First-principles data

According to r2SCAN, triclinic Ge$_7$Si$_{25}$ in P1, triclinic has a calculated energy gap of 0.7 eV.
According to r2SCAN+rVV10, orthorhombic TiSnSeS$_2$ in Pnma, orthorhombic has a calculated energy gap of 0.2 eV.
At the HSE06 level, Cs2Pt(TeO3)Cl2 in P-1 shows a calculated energy gap of 3.1 eV.
At the r2SCAN level, tetragonal Y$_2$CoIn in P4/mmm, tetragonal shows a calculated energy gap of 0.0 eV.
According to HSE06 with spin-orbit coupling, Ag2CdSnSeS3 in Cm has a calculated energy gap of 1.1 eV.
At the HSE06 level, triclinic K$_{12}$(AsO$_5$)(AsO$_4$)$_3$ in P1, triclinic shows a calculated energy gap of 4.7 eV.
At the HSE06 level, rhombohedral lithium bismuthate (LiBiO$_3$) in R-3, rhombohedral shows a calculated energy gap of 2.7 eV. When LiBiO3 (Pccn) is measured, the optical gap is 1.63 eV (diffuse reflectance).
According to r2SCAN, orthorhombic Ni$_2$RuMoRe$_2$O$_{11}$F in Amm2, orthorhombic has a calculated energy gap of 0.0 eV.
According to r2SCAN+U, MoO3-II in P21/m has a calculated energy gap of 2.4 eV. Measurements on MoO3 (Pnma) find a band gap of 2.9 eV (crystalline).
According to G0W0 with spin-orbit coupling, tetragonal Mg$_3$ZnSe$_4$ in I-42m, tetragonal has a calculated energy gap of 4.0 eV.
At the HSE06 level, hexagonal PbBi$_2$S$_4$ in P-6, hexagonal shows a calculated energy gap of 1.7 eV.
According to r2SCANh, monoclinic Li$_2$HfSe$_3$ in C2/m, monoclinic has a calculated energy gap of 2.1 eV.
At the HSE06 level, hexagonal LuCuO$_2$ in P6$_3$/mmc, hexagonal shows a calculated energy gap of 3.9 eV.
At the HSE06 level, CaIn2S4 in Fddd shows a calculated energy gap of 3.1 eV. Experiment gives CaIn2S4 (Fd-3m) an optical gap of 2.03 eV (powder, direct, hydrothermal microspheres, UV-Vis DRS Tauc plot).
According to B3LYP, trigonal Pt$_7$IrO$_{15}$F in P3$_2$, trigonal has a calculated energy gap of 0.8 eV.
According to r2SCANh, orthorhombic RbTi$_2$N$_3$ in Cmc2$_1$, orthorhombic has a calculated energy gap of 2.4 eV.